Simulation summary

| crystal | space group | system | functional | remark | result |
|---|---|---|---|---|---|
| gaseous Ni(CO)(CNMe) | - | name: carbonyl(methyl isocyanide)nickel | PBE0-D3(BJ)//ωB97X-D3(BJ) | not checked against measurements; the double hybrid and the other functionals disagree | vertical ionization energy 6.48 eV; adiabatic ionization energy 6.35 eV |
| interstitial molecular O$_{2}$ in amorphous In-Ga-Zn-O with In:Ga:Zn of 1:3:2 | - | void-adjacent site whose q = 0 configuration is triplet O$_{2}$ with neither O metal-bound | HSE06 (relaxed in HSE06) | a learned potential made the glass; not checked against measurements, and a related check on crystals missed; one site in one model | transition level below conduction band (0/-2) 0.83 eV; transition level below conduction band (0/-1) 1.25 eV; transition level below conduction band (-1/-2) 0.41 eV |
| RhAl | Pm$\bar{3}$m, cubic | randomly distributed Rh vacancies, Rh-site fraction 6%, overall site fraction 2.8/100 | r²SCAN on PBEsol geometries | - | density of states at the Fermi level 0.21 states/(eV atom) |
| Rh(111) with adsorbed RhH | - | - | rev-vdW-DF2 | - | shortest bond from adsorbate Rh to surface Rh 2.47 Å; shortest bond from adsorbate H to surface Rh 1.80 Å; Rh-H bond length within the adsorbate 1.67 Å |
| the gas-phase reaction Ga(iPrCp)3 → Ga(iPrCp)2 + iPrCp | - | - | ωB97M(2)//PBE0-D3(BJ) | not checked against measurements; a species has a lower, rearranged form | bond dissociation enthalpy at 298 K 267.7 kJ/mol |
| GaF3(01-12) at its fivefold site | - | reaction Ga* + 3 F* + HNMe2(g) → Ga vacancy + GaF2(NMe2)(g) + HF(g) at a top Ga atom (originally bonded to 5 F), 2.01 nm² cell | ωB97M-V//r²SCAN+rVV10 | r2SCAN+rVV10 missed its lab check on which materials etch | overall reaction energy per atom removed 4.76 eV |
| gas-phase dissociative ionization e⁻ + FeCp(SiH3)(CO) → Fe(SiH3)(CO)⁺ + Cp + 2 e⁻ | - | - | B2GP-PLYP-D3(BJ)//ωB97X-D3(BJ) | not checked against measurements; spin-contaminated; a ground state's spin is unsure | thermochemical threshold energy at 0 K 11.13 eV |
| P2* on γ-TiAl(110) with Al termination | - | - | optB88-vdW//rev-vdW-DF2 | the same calculation in rev-vdW-DF2 missed its lab check | formation energy (against PH3(g) and H2(g)) -3.10 eV |